Ta2W3C2N3 (P3m1, No. 156) by PBEsol+SOC => computed band gap Eg 0.00 eV